[rev-vdW-DF2] GeBi2S2Te2 [#160], two-dimensional crystal, layer number N = 1: cleaving energy = 0.33 J/m2